{"compound": "hydroxylated α-Al2O3(0001), with 5.1 terminal OH and 5.1 bridging OH per nm²", "system": "C atom (bonded to H and 2 C; one of 5 alike) of intact adsorbed aniline, coverage 0.73 per nm²", "method": "PBEsol ΔSCF on r²SCAN+rVV10 geometries", "remark": "at best metastable, as a reacted form is lower; a bond of the surface opens", "C 1s binding energy (referenced to the vacuum level of the adsorbate-free surface, calibrated to one measured line) [eV]": 291.20}
{"compound": "clean β-Si₃N₄(0001) surface", "system": "C atom (bonded to O and Mo; C-O 1.13 Å, C-Mo 2.14 Å) of intact adsorbed Mo(CO)6, adsorbate coverage of 0.67 per nm²", "method": "PBEsol ΔSCF on r²SCAN+rVV10 geometries", "remark": "its lab check passed, but had no case like this; the surface is metastable, as it has a lower form; at best metastable, as a reacted form is lower; less sure, as electrons probably drifted into a level that the hole pulls down", "C 1s binding energy (referenced to the vacuum level of the adsorbate-free surface, calibrated to one measured line) [eV]": 293.14}
{"compound": "hydroxylated monoclinic HfO2(-111), with 2.3 terminal OH and 2.3 bridging OH per nm²", "system": "C atom (bonded to 3 H and N; one of 2 alike) of intact adsorbed SiH3(NMe2), coverage 0.76 per nm²", "method": "HSE06 ΔSCF on r²SCAN+rVV10 geometries", "remark": "its lab check passed, but had no case like this", "C 1s binding energy (referenced to the vacuum level of the adsorbate-free surface, calibrated to one measured line) [eV]": 289.92}
{"compound": "hydroxyl-covered anatase TiO₂(001) with a terminal OH density of 4.7 × 10¹⁴ cm⁻²", "system": "C atom (bonded to H and 2 C; one of 5 alike) of intact adsorbed aniline, adsorbate coverage of 0.78 per nm²", "method": "PBEsol ΔSCF on r²SCAN+rVV10 geometries", "remark": "the real surface's full reconstruction is left out", "C 1s binding energy (referenced to the vacuum level of the adsorbate-free surface, calibrated to one measured line) [eV]": 289.93}